First-principles data

When Fe<sub>Ga</sub> (site 1 of 2) in ordered In<sub>0.5</sub>Ga<sub>0.5</sub>Se (P3m1) (1 out of 8) is calculated with r2SCAN0, the calculated widest gap near the Fermi level is 1.420 eV, the calculated gap between filled and empty levels is 1.420 eV, the net spin moment of the cell is 5 μB and the largest spin moment on one atom is 3.801 μB.